{"compound": "Zr3GeO8", "space_group": "P-43m", "method": "HSE06", "remark": "doubtful: the cell and its end members may not have kept one structure", "energy of mixing from GeO2 and ZrO2 in the Pbcn structure [meV/atom]": -41.75}